DFT results

Crystal  Symmetry  System  Method  Remark  Result  experimental value
Na2ReI6 (sodium rhenium iodide)  -  two-dimensional (2D) nanosheet  PBEsol  -  E_f -0.7 eV/atom  -
AlNbO4 (aluminum niobium oxide)  Pbcn  -  r2SCAN  -  cell length a 4.478 Å; cell parameter along the b axis 11.30 Å; unit cell dimension c 4.760 Å; calculated density 5.072 g/cm3; mean nearest-neighbour distance 1.883 Å; shortest interatomic distance 1.876 Å  -
Ta2Nb2C3 (tantalum niobium carbide)  R3m  -  BLYP  -  DOS near EF (about ±0.4 eV) 0.369 states/eV per atom  -
TaN  P63/mmc  (10-10) surface, 10.0 Å film  vdW-DF-C09  -  work function 4.1 eV  TaN (phase not stated): work function = 4.3 eV (film, approximate, gate metal)
(100)-oriented intermetallic Co3Al8 surface  C2/m  8.1-Å-thick slab  r2SCAN  -  DOS near EF (about ±0.2 eV) 0.397 states/eV per atom  -
Fe3P (iron phosphide)  I-4  -  PBE  -  cell length a 9.044 Å; unit cell dimension c 4.373 Å  a = 9.1, c = 4.45 Å (tetragonal)
rutile (TiO2)  -  -  HSE06  -  calculated energy gap 3.4 eV  band gap = 3.05 eV (rutile, approximate)
B2 MgAu  Pm-3m  (110) surface, 16.1 Å film  PBE  doubtful: it includes the strain energy of another functional's geometry  surface energy 0.8 J/m2  -
Ca2N (calcium nitride)  R-3m  (11-20)-oriented surface, 8.9-Å-thick slab  r2SCAN  -  DOS near EF (about ±0.2 eV) 0.314 states/eV per atom  -
Li3As (lithium arsenide)  Pm-3m  (111)-oriented surface, 11.4-Å-thick slab  LDA  -  work function 4.0 eV  -
spinel Ge3N4  -  S_N, substituted fraction x = 1/16  r2SCAN+D3(BJ)-ATM  doubtful: it includes the strain energy of another functional's geometry  energy of substitution 2.9 eV  -
Hf2GeSiO8  I-4  -  PBEsol  -  elastic modulus C44 81.25 GPa; ω_max(Γ) of the simulation cell 842.8 cm^-1; ν_VRH 0.316; longitudinal wave speed cL in a polycrystal 6.796 km s⁻¹; polycrystalline transverse sound velocity 3.522 km s⁻¹; elastic Debye temperature θD 545.0 K  -
InGaAlAs3 (indium gallium aluminum arsenide)  Pmm2  Sn_Al, substituted fraction x = 1/4  LDA  -  cell length a 4.093 Å; cell parameter along the b axis 12.41 Å; unit cell dimension c 5.803 Å; avg. dopant–NN distance (4 neighbors) 2.624 Å; change in average atomic volume 3.136 %  -
TiCoNiSi6  Cm  Mn substituting for Ni, 1 in 4  r2SCAN  doubtful: it includes the strain energy of another functional's geometry  energy of substitution 1.6 eV  -
(001)-oriented TaSTe surface  I-4m2  15.7-Å-thick slab  PBEsol  -  mean nearest-neighbour distance 2.549 Å; separation of the film's two opposite outermost atomic planes 14.51 Å; shortest interatomic distance 2.352 Å  -
B20 NiSi  P213  (001) surface, 6.7 Å film  PET-OMat-S (machine-learned potential)  -  surface energy 0.9 J/m2  -